{"formula": "amorphous WO3 with 4.1 OH/nm² (model of the native oxide on W)", "case": "inhibitor layer of ethanol (bound by EtOH + OH* → C2H5O* + H2O), 1.46 nm² periodic slab, molecular surface concentration 0.7 nm⁻²", "xc": "r²SCAN+rVV10", "remark": "one patch of a glass that a learned potential made; this layer may not form", "mean length of the O-W bonds to the surface [Å]": 1.89, "mean Bader charge of a molecule's largest adsorbed fragment [e]": -0.46, "change in the cell's dipole moment from the uninhibited surface (positive if its positive end points outward) [e Å]": 0.17}
{"formula": "clean W(110) surface", "case": "inhibitor layer of benzoic acid (bound by PhCOOH → C7H5O2* + ½ H2), 1.48 nm² periodic slab, molecular surface concentration 0.7 nm⁻²", "xc": "r²SCAN+rVV10", "mean length of the O-W bonds to the surface [Å]": 2.03, "mean length of the C-W bonds to the surface [Å]": 2.46, "mean Bader charge of a molecule's largest adsorbed fragment [e]": -2.16, "change in the cell's dipole moment from the uninhibited surface (positive if its positive end points outward) [e Å]": 0.35}